DFT results

Compound, System, Theory, Remark, Result
amorphous In-Ga-Zn-O (In:Ga:Zn = 5:1:6), "O atom (bonded to 2 In and 2 Zn; 2.94 Å from the defect) at an O vacancy (charge +2; the missing O was bonded to 3 In; nearest metals In at 2.3 Å, In at 2.5 Å, In at 3.0 Å, In at 3.2 Å and In at 3.3 Å)", LAK on r²SCAN geometries, such values missed their lab check; a learned potential made the glass; includes a lasting rearrangement of the glass, quadrupole coupling C_Q of ¹⁷O -1.70 MHz
a 4-atom Pt cluster on monolayer h-BN, unreacted with the surface, r²SCAN+rVV10, "this method missed its lab check; a much lower form may have been missed; the flat form may be barely stable, or a saddle", energy of the heaped or upright form less the flat-lying form -2.23 eV